Simulation summary

1. NaAgF6 [R-3, No. 148], K_Na center, on 1 of 4 sublattice sites: MS2 (remark: doubtful: it includes the strain energy of another functional's geometry) energy of substitution -0.26 eV
2. Pt3Pd3Ge2Si [P3, No. 143], neutral Va_Pt center, 27-atom simulation cell, with respect to the elemental phases: optB88-vdW (remark: doubtful: it includes the strain energy of another functional's geometry) E_form 0.31 eV